Calculated properties

AuSeO3 (P-1), (100) surface, ending in O over Se and O by r²SCAN+rVV10 → calculated gap at face 1.26 eV